DFT results

* Sr2GeO4 (Ama2): r2SCAN hole effective mass along a 0.59 m₀, effective mass of holes in the c direction 4.3 m₀, b-axis hole effective mass 4.4 m₀
* barium pyroselenite (BaSe2O5) (P2_1/c): r2SCAN hole effective mass along a 3.1 m₀, b-axis hole effective mass 9.8 m₀, out-of-plane hole effective mass (⊥ ab) 15 m₀
* wollastonite-type calcium metagermanate: r2SCAN hole effective mass m_h* at 6° from [001] 5.8 m₀, hole effective mass at 11° from the normal to the ac plane 18 m₀
* magnesium metatitanate perovskite (Pnma): r2SCAN b-axis hole effective mass 0.44 m₀, effective mass of holes in the c direction 2.1 m₀, hole effective mass along a 4.5 m₀